Calculated properties

Q: What does transition-state theory on ωB97M-V//r2SCAN+rVV10 give for the etch step *HfCl2 + *O + HF(g) + HF(g) → *HfCl2-F + *O-H + HF(g) (HF splitting its H-F bond over HfCl2 and O, with a second HF as the proton's relay) on chlorinated m-HfO2(-111), terminal Cl 2.3 nm⁻², bridging Cl 6.9 nm⁻² (at a site where one Hf atom starts bonded to O at 1.98, O at 2.03, O at 2.06, O at 2.17, O at 2.31, Cl at 2.42, Cl at 2.73 Å, 1.31 nm² cell) (remark: not checked against measurements; a higher saddle may lie on the way; includes the strain of a crowded layer)?
A: The log10 of the rate constant of crossing the barrier in s⁻¹ (from the adsorbed state, 25 °C) is -11.5, the log10 of the rate constant of crossing the barrier in s⁻¹ (from the adsorbed state, 250 °C) is -2.2 and the log10 of the rate constant of crossing the barrier in s⁻¹ (from the adsorbed state, 600 °C) is 2.7.

Task: estimate the ωB97M-V//ωB97X-D3(BJ) result for gaseous NbFCl⁻ (triplet, anion of: chlorofluoroniobium) (remark: a ground state's spin is unsure).
Answer: electronic energy of the quintet relative to the triplet 0.34 eV

Q: What does HSE06 hybrid DFT give for a copper interstitial defect in alpha-quartz GeO2 in P3_121 (with the pure elements as reservoirs) (remark: a lower state may be missing; not checked against measurements)?
A: The formation energy with Fermi level in mid gap is 0.40 eV, the most stable charge with Fermi level in mid gap is 1 e, the formation energy with Fermi level at valence band top (charge +2) is -4.64 eV, the formation energy with Fermi level at valence band top (charge +1) is -2.52 eV and the formation energy with Fermi level at valence band top (charge 0) is 3.09 eV.

Task: estimate the LAK on r2SCAN geometries result for an H atom (neighbours Ga at 1.68 Å (which has 4 O), In at 2.07 Å (5 O); nearest O at 2.48 and 2.50 Å) at an O vacancy holding two H (charge +2; as one H on metal and a hydroxyl; the missing O was bonded to 2 In, 1 Ga and 1 Zn; nearest metals Ga at 2.0 Å, In at 2.2 Å, Zn at 2.5 Å, In at 2.5 Å and Zn at 3.2 Å) in a-InGaZnO4 (remark: such values missed their lab check, which had only other elements; a learned potential made the glass).
Answer: quadrupole coupling C_Q of ²H 0.048 MHz and field-gradient asymmetry η 0.62

Q: What does r2SCAN+rVV10 give for one V atom on suspended single-layer 1H-WS2 containing one W vacancy (at the transition state for passing through)?
A: The distance from the sheet's mid-plane is 1.92 Å, the Bader charge of V is 1.33 e, the Hirshfeld moment of V is 2.19 μB, the net spin moment is 1 μB, the shortest V-S distance is 2.21 Å and the deformation energy of the sheet is 0.72 eV.

Task: estimate the optB88-vdW//rev-vdW-DF2 result for the reaction SiCl3N(C(CH3)(NCH3))(CH3)* → Me-amd* + SiCl3* on Ni/Si-terminated NiSi(111) (Me-amd: N,N'-dimethylacetamidinate) (remark: the same calculation in rev-vdW-DF2 missed its lab check; only an estimate, as no saddle converged).
Answer: energy of the transition state relative to the gas-phase reactant -0.63 eV

Q: What does PBEsol ΔSCF on r2SCAN+rVV10 geometries give for a surface Al atom (bonded to 4 O and F, and to F of the adsorbate; 1.7 Å below the adsorbate-free surface's top heavy atom) beside intact adsorbed XeF2 on F-terminated amorphous Al2O3 (7.2 F nm⁻²) (coverage 0.90 per nm²) (remark: its lab check passed, but had no case like this; one small patch, and a learned potential made the glass; the surface is metastable, as it has a lower form; its calibration, in a metal, may not carry over; at best metastable, as a reacted form is lower)?
A: The core-level Al 2p3/2 binding energy (from the vacuum level of the adsorbate-free surface, calibrated to one measured line) is 81.61 eV.

Q: What does r2SCAN+rVV10 give for the reaction N-H* + MoF6 → N-MoF5* + HF on a-Si3N4 (F: 4.3 nm⁻², NH: 4.3 nm⁻²) (1.16 nm² cell) (remark: not checked against measurements; its edge-sharing tetrahedra may be unusually reactive; one patch of a glass that a learned potential made; the slab has a lower form)?
A: The reaction energy (from the separated reactants to the adsorbed products) is -0.39 eV, the reaction energy (from the separated reactants to the separated products) is 0.04 eV and the desorption energy of the gaseous product is 0.43 eV.

Task: estimate the binary-encounter-Bethe (BEB) theory on Hartree-Fock orbitals with an ωB97M-V threshold result for gaseous TiCp2Me2 (name: bis(cyclopentadienyl)dimethyltitanium) (remark: not checked against measurements; Hartree-Fock's electronic state may differ from DFT's).
Answer: total electron-impact ionization cross section at 10 eV 0.602 Å², total electron-impact ionization cross section at 12 eV 2.38 Å², total electron-impact ionization cross section at 15 eV 5.19 Å², total electron-impact ionization cross section at 20 eV 11.7 Å², total electron-impact ionization cross section at 30 eV 21.3 Å² and total electron-impact ionization cross section at 50 eV 29.3 Å²

Task: estimate the ωB97M-V//ωB97X-D3(BJ) result for dissociative ionization of gaseous AlCl(PH3) by electron impact to give AlCl + PH3⁺ + 2 e⁻ (remark: not checked against measurements).
Answer: thermochemical threshold energy at 0 K 9.93 eV

Q: What does PW6B95-D3(BJ)//ωB97X-D3(BJ) give for the product complex of the gas-phase silylation Ta((CH3)3CN)(N(CH3)2)3 + SiH4 → Ta((CH3)3CN)(N(CH3)2)2(SiH3) + HN(CH3)2 (singlet) (remark: not checked against measurements)?
A: The enthalpy at 298 K relative to the separated reactants is 13.2 kJ/mol.

Q: What does r2SCAN-D4//ωB97X-D3(BJ) give for the gas-phase reaction WF6 + Si(OCH3)(OSiH3)3 → W(OSi(OSiH3)3)F5 + CH3F (second reactant: a molecular model of a methoxy group; surface modeled: silica) (remark: not checked against measurements)?
A: The activation enthalpy at 298 K (from separated reactants, singlet path) is 203.1 kJ/mol.